Simulation summary

Calculations on anatase TiO2 (I41/amd) with Ge/(Ge+Ti) = 3.12% (9.1×10²⁰ cm⁻³) (periodic array of neutral dopants, at the undoped r2SCAN lattice, no spin-orbit coupling) with LAK on r²SCAN geometries (remark: not checked against measurements) yield a doped-to-undoped conduction band velocity ratio at the filling level for one electron per dopant, corrected for supercell band folding of 0.97, an unfolded conduction band (CB) weight at the Fermi level for an electron density equal to the dopant density of 92 %, a Ge contribution to the conduction band at the energy reached by filling it with one electron per dopant of 0.0 % and a pre-doping CB weight on the replaced atom at E_F for 1 e⁻ per dopant of 3.0 %. With TASK on r²SCAN geometries, we obtain for 4H-SiC (space group P6₃mc) in which O replaces 2.78% of the Si atoms (1.3×10²¹ cm⁻³) (periodic array of neutral dopants, site beside 4 C (hexagonal), at the undoped r2SCAN lattice, site symmetry m, no spin-orbit coupling) (remark: not checked against measurements; another form is close in energy, and other methods may prefer it) a doped-to-undoped conduction band velocity ratio at the filling level for one electron per dopant, corrected for supercell band folding of 0.90, an unfolded conduction band (CB) weight at the Fermi level for an electron density equal to the dopant density of 76 %, an O contribution to the conduction band at the energy reached by filling it with one electron per dopant of 2.8 % and a pre-doping CB weight on the replaced atom at E_F for 1 e⁻ per dopant of 1.9 %. Calculations on Si3Ge:Pb (P-4m2, [Pb] = 3.8×10²⁰ cm⁻³, 3.12% of Ge sites) (ordered alloy, periodic array of neutral dopants, at the undoped r2SCAN lattice, no spin-orbit coupling) with HSE06 on r²SCAN geometries (remark: not checked against measurements) yield a doped-to-undoped conduction band velocity ratio at the filling level for one electron per dopant, corrected for supercell band folding of 1.01, an unfolded conduction band (CB) weight at the Fermi level for an electron density equal to the dopant density of 99 %, a Pb contribution to the conduction band at the energy reached by filling it with one electron per dopant of 2.0 % and a pre-doping CB weight on the replaced atom at E_F for 1 e⁻ per dopant of 1.3 %. With LAK on r²SCAN geometries, we obtain for beta-Ga2O3 (C2/m) containing 3.2×10²¹ manganese atoms per cubic centimeter in place of 8.33% of its gallium atoms (periodic array of neutral dopants, site beside 6 O, at the undoped r2SCAN lattice, site symmetry m, no spin-orbit coupling) (remark: not checked against measurements; another form is close in energy, and other methods may prefer it) a doped-to-undoped conduction band velocity ratio at the filling level for one electron per dopant, corrected for supercell band folding of 0.84, an unfolded conduction band (CB) weight at the Fermi level for an electron density equal to the dopant density of 78 %, a Mn contribution to the conduction band at the energy reached by filling it with one electron per dopant of 13 % and a pre-doping CB weight on the replaced atom at E_F for 1 e⁻ per dopant of 4.0 %.